Simulation summary

Te (space group Pm-3m), at 2 GPa; PBEsol; DOS within ~0.2 eV of E_F: 0.529 states/eV per atom; average Fermi velocity: 16.41 10⁵ m/s
SrZrGe2Si2 (space group Imm2); PBEsol; DOS within ~0.2 eV of E_F: 0.371 states/eV per atom